DFT results

* CaRhAl4 [Pmma]: DFT (r2SCAN) field gradient Vzz (Ca) -2.21 ×10²¹ V/m², field gradient's asymmetry (Ca) 0.87, quadrupole coupling size (Ca) 2.18 MHz, highest NQR line (Ca) 0.428 MHz, field gradient Vzz (Rh) 1.28 ×10²¹ V/m², field gradient's asymmetry (Rh) 0.56
* Ti8Bi [I4/mmm]: DFT (r2SCAN) field gradient Vzz (Bi) -13.7 ×10²¹ V/m², field gradient's asymmetry (Bi) 0.00, quadrupole coupling size (Bi) 140 MHz, highest NQR line (Bi) 23.3 MHz
* Y4CNSe2 [P2/m, no. 10]: DFT (r2SCAN) field gradient Vzz (C) 0.23 ×10²¹ V/m², field gradient's asymmetry (C) 0.76, field gradient Vzz (N) -0.33 ×10²¹ V/m², field gradient's asymmetry (N) 0.21, quadrupole coupling size (N) 0.162 MHz, highest NQR line (N) 0.130 MHz
* KAcTe4 [P4/nbm]: r²SCAN+rVV10 field gradient Vzz (Te) 75.5 ×10²¹ V/m², field gradient's asymmetry (Te) 0.10
* Fr2Ag2TiSe4 [C222, no. 21]: r²SCAN+rVV10 field gradient Vzz (Se) 9.04 ×10²¹ V/m², field gradient's asymmetry (Se) 0.71
* NaHf2Te4 [P2/m]: r²SCAN+rVV10 field gradient Vzz (Na) -0.44 ×10²¹ V/m², field gradient's asymmetry (Na) 0.23, quadrupole coupling size (Na) 1.10 MHz, highest NQR line (Na) 0.552 MHz
* Ra2NpS4 [Pbam, no. 55]: r²SCAN+rVV10 field gradient Vzz (Ra) -21.6 ×10²¹ V/m², field gradient's asymmetry (Ra) 0.14
* AgI2Br4 [P1, no. 1]: r²SCAN+rVV10 field gradient Vzz (Ag) 5.51 ×10²¹ V/m², field gradient's asymmetry (Ag) 0.73
* Ca2MgPd4Ge3 [P-4m2, no. 115]: DFT (r2SCAN) field gradient Vzz (Ca) 0.90 ×10²¹ V/m², field gradient's asymmetry (Ca) 0.35, quadrupole coupling size (Ca) 0.888 MHz, highest NQR line (Ca) 0.188 MHz, field gradient Vzz (Mg) 0.33 ×10²¹ V/m², field gradient's asymmetry (Mg) 0.00
* La4Mn3TiO12 [P-1, no. 2]: r²SCAN+U field gradient Vzz (Ti) 2.01 ×10²¹ V/m², field gradient's asymmetry (Ti) 0.45, quadrupole coupling size (Ti) 12.0 MHz, highest NQR line (Ti) 2.51 MHz
* Na9GdSi4S12 [C2, no. 5]: DFT (r2SCAN) field gradient Vzz (Gd) -4.63 ×10²¹ V/m², field gradient's asymmetry (Gd) 0.02, quadrupole coupling size (Gd) 142 MHz, highest NQR line (Gd) 71.0 MHz
* Y2Fe2RhIr2B4 [Fmmm]: DFT (r2SCAN) field gradient Vzz (B) 0.87 ×10²¹ V/m², field gradient's asymmetry (B) 0.26, quadrupole coupling size (B) 0.858 MHz, highest NQR line (B) 0.434 MHz
* Ba2Cr3As2O2 [I4/mmm, no. 139]: DFT (r2SCAN) field gradient Vzz (Ba) -7.88 ×10²¹ V/m², field gradient's asymmetry (Ba) 0.01, quadrupole coupling size (Ba) 45.0 MHz, highest NQR line (Ba) 22.5 MHz, field gradient Vzz (As) 2.22 ×10²¹ V/m², field gradient's asymmetry (As) 0.01
* CH6Cl3HgN [P32, no. 145]: r²SCAN+rVV10 field gradient Vzz (N) 1.58 ×10²¹ V/m², field gradient's asymmetry (N) 0.29, quadrupole coupling size (N) 0.780 MHz, highest NQR line (N) 0.642 MHz, field gradient Vzz (C) 4.46 ×10²¹ V/m², field gradient's asymmetry (C) 0.01
* Li3PuSe3 [R-3]: DFT (r2SCAN) field gradient Vzz (Li) -0.032 ×10²¹ V/m², field gradient's asymmetry (Li) 0.29, quadrupole coupling size (Li) 0.031 MHz, highest NQR line (Li) 0.016 MHz, field gradient Vzz (Se) 3.64 ×10²¹ V/m², field gradient's asymmetry (Se) 0.50
* ordered In0.875Al0.125P [F-43m, no. 216]: r²SCAN+rVV10 field gradient Vzz (Al) 0.00 ×10²¹ V/m²
* K2ZnAt4O12·2H2O [C2, no. 5]: DFT (r2SCAN) field gradient Vzz (Zn) -5.38 ×10²¹ V/m², field gradient's asymmetry (Zn) 0.52, quadrupole coupling size (Zn) 15.9 MHz, highest NQR line (Zn) 4.54 MHz
* ordered Sc2Te2.5S0.5 [C2/m, no. 12]: r²SCAN+rVV10 field gradient Vzz (S) -1.55 ×10²¹ V/m², field gradient's asymmetry (S) 0.47, quadrupole coupling size (S) 2.60 MHz, highest NQR line (S) 1.35 MHz
* CaRh2SiP [I4mm, no. 107]: DFT (r2SCAN) field gradient Vzz (Si) 1.75 ×10²¹ V/m², field gradient's asymmetry (Si) 0.00, field gradient Vzz (P) 1.73 ×10²¹ V/m², field gradient's asymmetry (P) 0.00
* Mg8Ag [I4/mmm, no. 139]: DFT (r2SCAN) field gradient Vzz (Ag) 2.27 ×10²¹ V/m², field gradient's asymmetry (Ag) 0.00
* CoRuP [Pnma, no. 62]: DFT (r2SCAN) field gradient Vzz (Co) -0.80 ×10²¹ V/m², field gradient's asymmetry (Co) 0.07, quadrupole coupling size (Co) 8.14 MHz, highest NQR line (Co) 1.74 MHz, field gradient Vzz (Ru) -4.41 ×10²¹ V/m², field gradient's asymmetry (Ru) 0.79
* Sr4GaAs4 [P42/nmc, no. 137]: r²SCAN+rVV10 field gradient Vzz (Sr) -2.45 ×10²¹ V/m², field gradient's asymmetry (Sr) 0.44, quadrupole coupling size (Sr) 18.1 MHz, highest NQR line (Sr) 2.97 MHz, field gradient Vzz (Ga) 0.80 ×10²¹ V/m², field gradient's asymmetry (Ga) 0.00
* TaZn2 [P63/mmc]: DFT (r2SCAN) field gradient Vzz (Ta) -3.93 ×10²¹ V/m², field gradient's asymmetry (Ta) 0.00, quadrupole coupling size (Ta) 301 MHz, highest NQR line (Ta) 64.5 MHz
* Sc4ZrPd [P4/mmm, no. 123]: DFT (r2SCAN) field gradient Vzz (Zr) 3.74 ×10²¹ V/m², field gradient's asymmetry (Zr) 0.00, quadrupole coupling size (Zr) 15.9 MHz, highest NQR line (Zr) 4.77 MHz, field gradient Vzz (Pd) -3.96 ×10²¹ V/m², field gradient's asymmetry (Pd) 0.00